Computed values

SrF₂ (strontium fluoride), (111)-oriented film, approx. thickness 10 Å, H instead of the outermost F | r2SCAN | IP 5.85 eV
monoclinic ScBSO₂ [Cc] | PBE | average O nearest-neighbor distance 1.377 Å | average S nearest-neighbor distance 1.837 Å